K2Sc2Bi2Se (I4/mmm), neutral V(Se) defect, 35-atom host supercell, chemical potentials taken from the elemental phases
functional: r²SCAN+rVV10+SOC
ΔE_f: 3.78 eV

Sn3Ge3Si4 (Cm), neutral Ge(i) defect, 30-atom host supercell, chemical potentials taken from the elemental phases
functional: GGA-PBEsol
ΔE_f: 2.68 eV

Pd6Ga8Al (R-3), neutral V(Ga) defect (6-fold site), 30-atom host supercell, chemical potentials taken from the elemental phases
functional: r²SCAN+SOC
remark: doubtful: it includes the strain energy of another functional's geometry
ΔE_f: 1.19 eV

MgCd2Zn3Se6 (P3m1), neutral Se vacancy (site 5 of 6), 36-atom cell, from the pure elements
functional: PET-OMat-S (machine-learned potential)
ΔE_f: 3.33 eV

LaYPd2 (P4/mmm), neutral Pd(Y) defect, 32-atom host supercell, chemical potentials taken from the elemental phases
functional: r²SCAN+rVV10
remark: doubtful
ΔE_f: 0.85 eV

Au7Ag2 (P-31m), neutral V(Au) defect (next to 2 Ag and 10 Au), supercell of 27 atoms, under gold-rich conditions
functional: PET-OMAD-S (machine-learned potential)
ΔE_f: 0.67 eV

MoVS3Se (Pmm2), neutral Cu(i) defect, 24-atom host supercell, chemical potentials taken from the elemental phases
functional: HSE06+D3(BJ)
remark: doubtful: it includes the strain energy of another functional's geometry
ΔE_f: -0.85 eV

LaRhAl11 (P-1), neutral V(Al) defect (next to 9 Al, 2 La and 1 Rh), 26-atom host supercell, chemical potentials taken from the elemental phases
functional: r²SCAN
ΔE_f: 0.70 eV